When PtSe in P42/mmc, #131 is calculated with r2SCAN with spin-orbit coupling, the band gap by r2SCAN with spin-orbit coupling is 0.31 eV. When AcAs in Fm-3m, #225 is calculated with r2SCAN with spin-orbit coupling, the band gap by r2SCAN with spin-orbit coupling is 0.18 eV. When CaGeSBr in P-3m1 is calculated with r2SCAN with spin-orbit coupling, the band gap by r2SCAN with spin-orbit coupling is 0.14 eV. We ran r2SCAN with spin-orbit coupling on LiAlTiSe4 in P2/m, #10 and found that its band gap by r2SCAN with spin-orbit coupling is 0.07 eV.